Computed values

At the DFT-r2SCAN level, orthorhombic Ca2Os2O7 (Imm2) shows a maximum atomic magnetic moment μ_max of 1.22 μ_B and a μ_0M_s of 0.00 T.
According to DFT-PBE, tetragonal LaU2Se4 (I-42d) has a maximum atomic magnetic moment μ_max of 2.66 μ_B, a μ_0M_s of 0.47 T, an absolute spin polarisation at the Fermi level of 89 % and an E(lowest non-FM order) − E(FM) of 34 meV per magnetic atom.
According to DFT-PBE, tetragonal GdSF (P4/nmm) has a maximum atomic magnetic moment μ_max of 6.85 μ_B, a μ_0M_s of 0.00 T and an E(lowest non-FM order) − E(FM) of -1 meV per magnetic atom.
At the DFT-r2SCAN level, orthorhombic ZrVCo (Cmcm) shows a maximum atomic magnetic moment μ_max of 0.81 μ_B, a μ_0M_s of 0.00 T, an absolute spin polarisation at the Fermi level of 0.0 % and an E(lowest non-FM order) − E(FM) of -22 meV per magnetic atom.
According to DFT-r2SCAN, triclinic La5Cr3Tc3O18 (P1) has a maximum atomic magnetic moment μ_max of 2.28 μ_B, a μ_0M_s of 0.00 T and an E(lowest non-FM order) − E(FM) of -155 meV per magnetic atom.
At the r2SCAN+U level, Mn3GeO5 (P-31m) shows a maximum atomic magnetic moment μ_max of 4.22 μ_B, a μ_0M_s of 0.00 T and an E(lowest non-FM order) − E(FM) of -52.1 meV per magnetic atom.
At the DFT-r2SCAN level, AgCrOF5 (Cm) shows a maximum atomic magnetic moment μ_max of 0.73 μ_B and a μ_0M_s of 0.00 T.
According to r2SCAN+U, rhombohedral Mn2TaMoO6 (R3) has a maximum atomic magnetic moment μ_max of 4.18 μ_B, a μ_0M_s of 0.70 T and an E(lowest non-FM order) − E(FM) of -66 meV per magnetic atom.
At the DFT-r2SCAN level, cubic KMnH3 (Pm-3m) shows a maximum atomic magnetic moment μ_max of 3.75 μ_B, a μ_0M_s of 0.00 T and an E(lowest non-FM order) − E(FM) of -130 meV per magnetic atom.
At the r2SCAN+U level, cubic Ba2FeTaO6 (Fm-3m) shows a maximum atomic magnetic moment μ_max of 4.05 μ_B, a μ_0M_s of 0.00 T and an E(lowest non-FM order) − E(FM) of -22 meV per magnetic atom.
At the DFT-r2SCAN level, rhombohedral Gd2Zn17 (R-3m) shows a maximum atomic magnetic moment μ_max of 7.14 μ_B, a μ_0M_s of 0.00 T, an absolute spin polarisation at the Fermi level of 0.0 % and an E(lowest non-FM order) − E(FM) of -15 meV per magnetic atom.
At the r2SCAN+U level, LiCuFeF6 (P42nm) shows a maximum atomic magnetic moment μ_max of 4.03 μ_B, a μ_0M_s of 0.00 T and an E(lowest non-FM order) − E(FM) of -18 meV per magnetic atom.
According to DFT-r2SCAN, tetragonal W4CoSi (I422) has a maximum atomic magnetic moment μ_max of 0.54 μ_B, a μ_0M_s of 0.11 T, an absolute spin polarisation at the Fermi level of 23 % and an E(lowest non-FM order) − E(FM) of 2 meV per magnetic atom.
At the DFT-r2SCAN level, orthorhombic RaBaCo2O6 (Pmc21) shows a maximum atomic magnetic moment μ_max of 2.75 μ_B, a μ_0M_s of 0.00 T and an E(lowest non-FM order) − E(FM) of -291 meV per magnetic atom.
According to DFT-r2SCAN, Zr2Fe3Co (R-3m) has a maximum atomic magnetic moment μ_max of 2.59 μ_B, a μ_0M_s of 0.92 T, an absolute spin polarisation at the Fermi level of 7 % and an E(lowest non-FM order) − E(FM) of 63 meV per magnetic atom.
At the r2SCAN+rVV10 level, orthorhombic CsMnScTe3 (Cmcm) shows a maximum atomic magnetic moment μ_max of 4.19 μ_B, a μ_0M_s of 0.00 T and an E(lowest non-FM order) − E(FM) of -82 meV per magnetic atom.